* Mo (Im-3m), ordered alloy with Sn on 1 of 16 Mo sites, neutral Mo15Sn cell of symmetry Pm-3m, in tension along [100], other stresses relaxed: r²SCAN volumetric strain at a tensile strain of 15% 4.7 %, volumetric strain at a tensile strain of 17.5% 4.8 %
* Ru (Fm-3m, #225), in compression along [100], other stresses relaxed: r²SCAN (remark: run without spin, though a magnetic state lies lower at the highest stress; past the first instability in r2SCAN) relative volume change at 10% compressive strain -2.9 %, relative volume change at 12% compressive strain -3.2 %, relative volume change at 14% compressive strain -2.9 %, relative volume change at 14.5% compressive strain -2.8 %, relative volume change at 15% compressive strain -2.7 %, relative volume change at 15.5% compressive strain -2.6 %
* CdSe (P6_3mc, #186), wurtzite structure, in shear on (10-10) along [-12-10], other stresses relaxed: r²SCAN volume strain εV under 21% applied shear strain -2.9 %, volume strain εV under 24.5% applied shear strain -4.1 %, volume strain εV under 28% applied shear strain -5.3 %, volume strain εV under 31.5% applied shear strain -6.6 %, volume strain εV under 35% applied shear strain -7.9 %
* NbN (Fm-3m, #225), in tension along [211], other stresses relaxed: r²SCAN (remark: in r2SCAN the structure is unstable, or nearly so, even before it's strained) volumetric strain at a tensile strain of 27.5% 9.6 %
* Cu (Fm-3m, #225), ordered alloy with palladium at a site fraction x = 1/16 on the copper sublattice, neutral Cu15Pd cell of symmetry Im-3m, in tension along [110], other stresses relaxed: r²SCAN volumetric strain at a tensile strain of 10% 1.5 %
* HfSi2 (Cmcm, #63), C49 structure, axes c < a < b, in tension along [010], other stresses relaxed: r²SCAN volumetric strain at a tensile strain of 15% 8.7 %, volumetric strain at a tensile strain of 17.5% 10.0 %, volumetric strain at a tensile strain of 20% 11.1 %, volumetric strain at a tensile strain of 22.5% 12.0 %, volumetric strain at a tensile strain of 25% 12.8 %, volumetric strain at a tensile strain of 27.5% 13.5 %
* Ga2O3 (C2/m, #12), β-gallia-type structure, axes b < c < a, β = 104°, in uniaxial strain normal to (010), lateral lattice held: r²SCAN volumetric strain at a tensile strain of 1.2% 1.2 %, volumetric strain at a tensile strain of 3% 3.0 %, volumetric strain at a tensile strain of 6% 6.0 %
* W (Im-3m, #229), ordered alloy with germanium at a site fraction x = 1/16 on the tungsten sublattice, neutral W15Ge cell of symmetry Pm-3m, in tension along [100], other stresses relaxed: r²SCAN volumetric strain at a tensile strain of 1% 0.4 %, volumetric strain at a tensile strain of 2.5% 1.0 %, volumetric strain at a tensile strain of 5% 2.0 %, volumetric strain at a tensile strain of 7.5% 2.9 %, volumetric strain at a tensile strain of 10% 3.4 %, volumetric strain at a tensile strain of 12.5% 3.9 %